DFT results

PBE+D3(BJ) run on Ga4Sb3As [P-43m], +2% uniaxial strain along [001], other dimensions held finished: electronic DOS in a window of about ±0.2 eV centered on the Fermi energy = 0.023 states/eV per atom
PW91 run on Hf3ZrN2 [Amm2, no. 38], at p = 5 GPa finished: electronic DOS in a window of about ±0.2 eV centered on the Fermi energy = 0.438 states/eV per atom
PBEsol run on Sr2Ti2Sb2OF2 [I4/mmm], on the lattice of Sr2Ti2As2OF2 finished: electronic DOS in a window of about ±0.2 eV centered on the Fermi energy = 0.388 states/eV per atom
PBEsol run on RuIrO4 [Cmmm, no. 65], under biaxial strain of -2.4% in the (010) plane, other dimensions fixed finished: electronic DOS in a window of about ±0.2 eV centered on the Fermi energy = 0.441 states/eV per atom, energy difference ΔE with respect to the unstrained lattice = 33.23 meV per atom, mean in-plane stress (negative in compression) = -22.11 GPa
PBEsol run on Na6ZnSn2 [C2/m, no. 12], -2.4% equibiaxial strain in (010) finished: electronic DOS in a window of about ±0.2 eV centered on the Fermi energy = 0.089 states/eV per atom
LDA run on AlVO3 [Pm-3m, no. 221] finished: electronic DOS in a window of about ±0.2 eV centered on the Fermi energy = 0.576 states/eV per atom, DOS spin polarization near EF = 100 %, largest local magnetic moment (spin contribution) = 2.139 Bohr magnetons
r²SCAN run on CoPtNi6 [P4/mmm, no. 123] finished: electronic DOS in a window of about ±0.2 eV centered on the Fermi energy = 1.169 states/eV per atom, DOS spin polarization near EF = -72.95 %, largest local magnetic moment (spin contribution) = 2.176 Bohr magnetons
PBE run on titanium(III) nitride, lattice fixed to that of ZrN finished: electronic DOS in a window of about ±0.2 eV centered on the Fermi energy = 0.582 states/eV per atom, average Fermi velocity = 5.487 10⁵ m/s
rSCAN run on CoNi2Si6 [Immm] finished: electronic DOS in a window of about ±0.2 eV centered on the Fermi energy = 0.128 states/eV per atom
PBEsol run on Co2NiCu2Al5 [P4mm, no. 99], -0.75% equibiaxial strain in (001) finished: electronic DOS in a window of about ±0.2 eV centered on the Fermi energy = 0.380 states/eV per atom, DOS spin polarization near EF = 11.95 %, largest local magnetic moment (spin contribution) = 0.383 Bohr magnetons, energy difference ΔE with respect to the unstrained lattice = 1.029 meV per atom, mean in-plane stress (negative in compression) = -1.642 GPa
r²SCAN run on MoFe2B4 [Immm, no. 71] finished: electronic DOS in a window of about ±0.2 eV centered on the Fermi energy = 0.406 states/eV per atom, DOS spin polarization near EF = -44.67 %, largest local magnetic moment (spin contribution) = 1.186 Bohr magnetons
PBE run on Co3PtGeSi3 [R3, no. 146], -1.2% equibiaxial strain in (0001) finished: electronic DOS in a window of about ±0.2 eV centered on the Fermi energy = 0.451 states/eV per atom, energy difference ΔE with respect to the unstrained lattice = 3.349 meV per atom, mean in-plane stress (negative in compression) = -3.774 GPa
r²SCAN run on CdMn3Te4 [P-3m1, no. 164], [11-20] axis strained uniaxially by +3% (remark: not the ground state) finished: electronic DOS in a window of about ±0.2 eV centered on the Fermi energy = 0.422 states/eV per atom, DOS spin polarization near EF = 18.18 %, largest local magnetic moment (spin contribution) = 4.341 Bohr magnetons
PBE run on Rh3Cu3Al2 [R-3m, no. 166] finished: electronic DOS in a window of about ±0.2 eV centered on the Fermi energy = 0.743 states/eV per atom
PBE+D3(BJ) run on zinc silicon nitride [P-6m2, no. 187] finished: electronic DOS in a window of about ±0.2 eV centered on the Fermi energy = 0.273 states/eV per atom, average Fermi velocity = 5.005 10⁵ m/s
PBE run on W6RhPt [P4/mmm] finished: electronic DOS in a window of about ±0.2 eV centered on the Fermi energy = 0.894 states/eV per atom
LDA run on HfMoN2 [P-6m2, no. 187], [1-100] axis strained uniaxially by -1% finished: electronic DOS in a window of about ±0.2 eV centered on the Fermi energy = 0.279 states/eV per atom, average Fermi velocity = 2.471 10⁵ m/s
PBE run on MgZnTe2 [R-3m, no. 166] finished: electronic DOS in a window of about ±0.2 eV centered on the Fermi energy = 0.282 states/eV per atom, average Fermi velocity = 4.270 10⁵ m/s
PBE run on InAuO [Cmme, no. 67] finished: electronic DOS in a window of about ±0.2 eV centered on the Fermi energy = 0.082 states/eV per atom
LAK run on NaLaHf2Te6 [Amm2] finished: electronic DOS in a window of about ±0.2 eV centered on the Fermi energy = 0.069 states/eV per atom
PBEsol run on PtCuAsS2 [Cmc2_1, no. 36], [010] axis strained uniaxially by +2.4% (remark: doubtful) finished: electronic DOS in a window of about ±0.2 eV centered on the Fermi energy = 0.106 states/eV per atom
PBEsol run on NbTi2Si6 [C222, no. 21], [010] axis strained uniaxially by +0.75% finished: electronic DOS in a window of about ±0.2 eV centered on the Fermi energy = 0.310 states/eV per atom
PBEsol run on HfNi5 [F-43m], +4.5% shear strain between [110] and [001] (remark: doubtful: the k-mesh, or the interpolation on it, may be too coarse) finished: electronic DOS in a window of about ±0.2 eV centered on the Fermi energy = 1.101 states/eV per atom
PBEsol run on PdNiAu2Sn4 [P-3m1, no. 164], under biaxial strain of +2.4% in the (0001) plane, other dimensions fixed finished: electronic DOS in a window of about ±0.2 eV centered on the Fermi energy = 0.466 states/eV per atom, energy difference ΔE with respect to the unstrained lattice = 14.93 meV per atom, mean in-plane stress (negative in compression) = 4.842 GPa
LDA run on GaVGe2 [R3m], at 3 GPa finished: electronic DOS in a window of about ±0.2 eV centered on the Fermi energy = 0.695 states/eV per atom, average Fermi velocity = 4.322 10⁵ m/s
PBEsol run on LaIrIn5 [P4/mmm], +0.8% biaxial strain in the (001) plane finished: electronic DOS in a window of about ±0.2 eV centered on the Fermi energy = 0.335 states/eV per atom, energy difference ΔE with respect to the unstrained lattice = 1.256 meV per atom, mean in-plane stress (negative in compression) = 1.100 GPa
PBEsol run on LiOsCa2O6 [Fm-3m, no. 225], at p = 6 GPa finished: electronic DOS in a window of about ±0.2 eV centered on the Fermi energy = 0.390 states/eV per atom
LDA run on Hf3InN4 [Pm-3m, no. 221] finished: electronic DOS in a window of about ±0.2 eV centered on the Fermi energy = 0.273 states/eV per atom
PBEsol run on NaCl-type tin monophosphide finished: electronic DOS in a window of about ±0.2 eV centered on the Fermi energy = 0.306 states/eV per atom, average Fermi velocity = 14.39 10⁵ m/s
SCAN run on GeSiCSn [Pmm2, no. 25], at p = 16 GPa finished: electronic DOS in a window of about ±0.2 eV centered on the Fermi energy = 0.217 states/eV per atom, average Fermi velocity = 9.410 10⁵ m/s
PBE run on TiTaC2 [R-3m, no. 166], lattice fixed to that of ZrTaC2 finished: electronic DOS in a window of about ±0.2 eV centered on the Fermi energy = 0.347 states/eV per atom, average Fermi velocity = 6.019 10⁵ m/s
PBE run on elemental sulfur [Pm-3m, no. 221], [111] axis strained uniaxially by +0.5% finished: electronic DOS in a window of about ±0.2 eV centered on the Fermi energy = 0.469 states/eV per atom, average Fermi velocity = 14.68 10⁵ m/s